1. wurtzite AlN alloyed with Si at 4.17% of the metal sites and C at 4.17% of the non-metal sites, 0 GPa, one Al46Si2C2N46 quasirandom supercell, spatially uniform +P to −P switching through P6_3/mmc: r²SCAN+rVV10 (remark: not checked against measurements) ferroelectric switching energy barrier 247.1 meV per formula unit, E_reversed − E_initial (dopants fixed in place) 0.9 meV per formula unit, ferroelectric polarization P_s along c, half of the total reversal 2P_s 136.6 μC/cm²
2. CH3C(CH)O(a) → CH3CCH(a) + O(a) on the Ir(100) facet: RPBE//rev-vdW-DF2 (remark: not checked against measurements) reaction energy for separately adsorbed reactants and products -0.37 eV
3. (101)-oriented alpha-cristobalite SiO2 with 4.9 Q3 Si-OH surface sites per nm², band of the antisymmetric C-H stretch of CH3 bonded to N (the higher in wavenumber of 2 such; 2 modes per cell) at the reacting site after the step O-Mo(NMe2)3* → O-MoH(NMe2)2* + MeN=CH2 (earlier: Mo(NMe2)4 binds at O-H and loses NMe2 as HNMe2), simulation cell of 1.6 nm²: GGA-PBEsol (remark: not checked against measurements; the product may have lower forms) IR intensity per cell with the field normal to the surface 1.3 km/mol
4. gaseous FeI2, name: iron diiodide: binary-encounter-Bethe (BEB) theory on G0W0 levels//ωB97X-D3(BJ) (remark: not checked against measurements) maximum total electron-impact ionization cross section 14.3 Å², energy of the electron-impact ionisation cross-section maximum 58 eV